Computed values

GGA-PBEsol gives tetragonal Zr2IrCo in #123 (remark: not the ground state) a density of states within about 0.4 eV of the Fermi level of 0.911 states/eV per atom, a spin polarisation near the Fermi level of -1.80 % and a largest spin moment on one atom of 1.169 μB.